Simulation summary

* bare Ru(0001) surface, dicarbonyl(cyclopentadienyl)(ethyl)ruthenium adsorbed on a full inhibitor layer of acetylacetone (enol) (bound by Hacac → C5H7O2* + ½ H2; 2.5 per nm²), less one molecule per cell,, simulation cell cross-section 1.57 nm²: r2SCAN+rVV10 (remark: it binds more strongly between the inhibitors) shortest hydrogen–ruthenium distance, from the molecule to the surface 2.79 angstrom, precursor Ru height above the top non-hydrogen atom of the undisturbed layer 2.6 angstrom, sum of the Bader net atomic charges over the adsorbed molecule -0.02 e